Simulation summary

Q: What does r2SCAN+rVV10 give for Cu_W in free-standing monolayer 2H-WS2?
A: The most stable charge state for E_F at midgap is 0.00 e.

Q: What does r2SCAN+rVV10 give for Hf-site Ti in free-standing 1T-HfS2 single layer?
A: The most stable charge state for E_F at midgap is 0.00 e.

Task: estimate the HSE06 hybrid DFT result for interstitial Cr inside the layer in free-standing monolayer 2H-WSe2.
Answer: most stable charge state for E_F at midgap 0.00 e, most positive stable charge state 1 e and most negative thermodynamically stable charge -1 e

Task: estimate the r2SCAN+rVV10 result for Pd on Mo's site in free-standing monolayer 2H-MoS2.
Answer: most stable charge state for E_F at midgap 0.00 e

Task: estimate the rev-vdW-DF2 result for N_Se point defect in suspended monolayer InSe.
Answer: most stable charge state for E_F at midgap 0.00 e

Task: estimate the r2SCAN+rVV10 result for isolated aluminum adatom on an unsupported 2H-MoSe2 monolayer.
Answer: most stable charge state for E_F at midgap 1 e

Task: estimate the rev-vdW-DF2 result for Sn on B's site beside Cl on N's site in free-standing monolayer h-BN.
Answer: most stable charge state for E_F at midgap 0.00 e

Q: What does r2SCAN+rVV10 give for interstitial Se inside the layer in free-standing monolayer 1T-PtSe2 (remark: a further charge may be stable)?
A: The most stable charge state for E_F at midgap is 0.00 e.